r²SCAN+rVV10//rev-vdW-DF2 run on CH3CH(CH3)OH on the Ru(0001) surface at a 2,4-dimethylpentadienyl precoverage of 1.3 nm⁻², 1.59 nm² cell, dmpd: 2,4-dimethylpentadienyl (remark: the same calculation in rev-vdW-DF2 missed its lab check on clean surfaces; the clean surface's cell may differ in width) finished: change in adsorption energy from the clean surface (positive if weaker) = 0.18 eV
HSE06 ΔSCF run on fully strained Si0.5Ge0.5 epilayer on (001)-oriented silicon, Si atom (bonded to 3 Si at 2.33 to 2.34 Å and 1 Ge at 2.38 Å; 2.6 Å from the defect's centre; 0.7 Å into the Si from the interface) at interstitial H (charge -1; 0.5 Å into the Si from the interface) in a stack (remark: atoms' shifts narrowly missed their lab check; one small model of the interface; the frozen core made Si's shifts 12% too large in test molecules) finished: core-level Si 2p binding-energy shift (relative to the same atom without the defect) = -0.51 eV
PBEsol ΔSCF on r²SCAN+rVV10 geometries run on pristine Al(111), surface Al atom (bonded to 9 Al, and to O of the adsorbate; 0.1 Å above the adsorbate-free surface's top heavy atom; one of 3 alike) beside reacted N2O (split into N2 (with no bond to the surface) and O (on Al)), coverage 0.91 per nm² (remark: its lab check passed, but had no case like this; other products may be lower) finished: core-level Al 2p3/2 binding energy (from the Fermi level, calibrated to one measured line) = 73.12 eV, core-level Al 2p3/2 binding-energy shift (relative to the substrate's own line) = 0.48 eV
RPBE run on O vacancy near the interface of SiO2 with the polar basal-plane faces of 4H-SiC, model 3, 0.7 Å into the amorphous SiO2 from interface 1, the Si face, (0001), of 4H-SiC against SiO2, total charge 0, reaction: among the atoms of Si-Si + H2, a step that breaks H-H and forms Si-H and Si-H (remark: one path at one site in one model; not checked against measurements) finished: reaction energy (final less initial state) = -1.46 eV
ωB97M-V/SMD//B3LYP-D4 run on the second intermediate in the aqueous cleavage of the In-O bond of InF2(H2O)-OIn(OH)2(H2O) (a cluster model of In2O3) by H2O2 (keeping its O-O bond), 3 further explicit waters, etchant at 1 mol/L, a path on which the metal first binds the new group; at this point: with the bond whole and a new group other than water on the metal finished: In-O Wiberg bond order (bond to the leaving group) = 0.37, intrinsic atomic orbital charge on the central In = 1.60 e, intrinsic atomic orbital charge on the leaving O = -0.90 e
binary-encounter-Bethe (BEB) theory on G0W0 levels//ωB97X-D3(BJ) run on gaseous Si(nPr)F3, name: trifluoro(propyl)silane (remark: not checked against measurements) finished: electron-impact ionization rate coefficient (Maxwellian electrons, kT = 2 eV) = 9.2e-17 m³/s, electron-impact ionization rate coefficient (Maxwellian electrons, kT = 3 eV) = 1.2e-15 m³/s, electron-impact ionization rate coefficient (Maxwellian electrons, kT = 5 eV) = 1.1e-14 m³/s, electron-impact ionization rate coefficient (Maxwellian electrons, kT = 10 eV) = 7.3e-14 m³/s
DFT-PBEsol run on AlN, layered hexagonal, buckling suppressed by constraint, cation-site dopants Sr (8.33%) and Hf (8.33%), stress-free, one quasi-random Al40Sr4Hf4N48 cell (remark: not checked against measurements) finished: lattice constant a = 3.416 Å, lattice constant c = 4.325 Å
B3LYP-D4/C-PCM run on the third transition state in the aqueous cleavage of the Si-N bond of Si(NHSiH3)2(NH2)-NH2 (a cluster model of silicon nitride) by two HF, 3 further explicit waters, etchant at 1 mol/L, its parts already together, associative path; at this point: Si-N breaks finished: Si-N distance (bond to the leaving group) = 3.000 Å, magnitude of the imaginary frequency = 61 cm-1